DFT results

* MoW$_2$Si$_6$(001) surface (C222, orthorhombic), slab thickness = 6.6 Å: PBEsol WF 4.3 eV
* Si5C2Ge3 (I-4m2), (100) surface, 5.4 Å film: rev-vdW-DF2 WF 5.2 eV
* W2Mo2Te7Se, sheet: PBEsol (remark: doubtful) WF 4.6 eV
* MoSTe (R3m, rhombohedral), two-dimensional (2D) nanosheet, thickness of 4 layers: WC (remark: doubtful) WF 5.9 eV
* lacunar spinel Ta$_4$GaSe$_8$(001) surface, slab thickness = 10.3 Å: r2SCAN+rVV10 WF 4.6 eV
* B20 CrSi(001) surface, slab thickness = 9.1 Å: LDA (remark: doubtful) WF 4.6 eV; vs experiment: CrSi (P213): work function 3.47 eV (298 K)
* fluorite-type CoSi$_2$(111) surface, slab thickness = 6.2 Å: AM05 WF 5.1 eV; vs experiment: CoSi2 (Fm-3m): work function 4.55 eV (polycrystal)
* Zn, slab cut parallel to the (0001) plane, thickness ≈ 7 Å, Ga substituted for the outermost Zn: r2SCAN+D3(BJ) WF 3.7 eV
* CoMnV$_2$Sb$_2$(11-20) surface (R3m, rhombohedral), slab thickness = 4.1 Å: LDA (remark: doubtful) WF 4.3 eV
* AgCo$_3$(100) surface (I4/mmm, tetragonal), slab thickness = 7.4 Å: PW91 WF 4.2 eV
* GePb$_2$(100) surface (I-4m2, tetragonal), slab thickness = 4.7 Å: r²SCAN WF 4.0 eV
* MoN, slab cut parallel to the (11-20) plane, thickness ≈ 9 Å: HSE06 (remark: doubtful: this k-mesh is coarse for a metal) WF 4.4 eV
* RuC$_2$(100) surface (Pmmn, orthorhombic), slab thickness = 6.4 Å: PBEsol WF 4.8 eV
* TiS (P-6m2), (11-20) surface, 9.6 Å film: LDA WF 3.9 eV
* TaB, slab cut parallel to the (110) plane, thickness ≈ 11 Å, Nb substituted for the outermost Ta: PBE WF 4.0 eV
* VHfS$_4$ (P2/m, monoclinic), two-dimensional (2D) nanosheet, 1-layer: optB88-vdW WF 6.1 eV
* Ir$_2$LaAs$_2$(100) surface (P4/nmm, tetragonal), slab thickness = 4.3 Å: PBE WF 4.0 eV
* hcp La(0001) surface, slab thickness = 9.1 Å: r2SCAN+D3(BJ) WF 3.1 eV; vs experiment: La (A3 (hexagonal), P63/mmc): work function 3.3 eV (thermionic emission)
* TiMoCo (Ima2), (010) surface, 5.8 Å film: r²SCAN WF 3.5 eV
* Ni$_2$GeSi, slab cut parallel to the (010) plane, ~12 Å thick, indexed on the ordered crystal's axes, outermost Ge replaced by Ta: LDA WF 4.7 eV
* Cu$_2$LaSi$_2$(100) surface (I4/mmm, tetragonal), slab thickness = 6.2 Å: rSCAN WF 4.0 eV
* Al$_2$RhLi(110) surface (Fm-3m, cubic), slab thickness = 8.5 Å: r²SCAN WF 3.8 eV
* B20 NiSi (P213), (001) surface, 6.7 Å film: LDA WF 4.9 eV; vs experiment: NiSi (Pnma): work function 4.82 eV
* HfN(11-20) surface (P6$_3$mc, hexagonal), slab thickness = 3.5 Å: PBE (remark: doubtful) WF 3.5 eV; vs experiment: HfN (Fm-3m): work function 3.7 eV